DFT results

interstitial H at the coincidence interface of CoAl(110) with Si-terminated 3C-SiC(111), most stable interstitial site, one solute atom per 0.90 nm², matched at 8:11 surface cells, rotated by 12.4°, SiC strained by 3.1% and -3.3%
functional: r²SCAN
remark: not checked against measurements; an idealized interface, with no sites tried inside the SiC; the host has moments that may be an artifact; may not be fully relaxed; the interface was relaxed in a higher electronic state
energy change on segregation from an interstitial site in bulk CoAl (negative if energetically favourable): -1.05 eV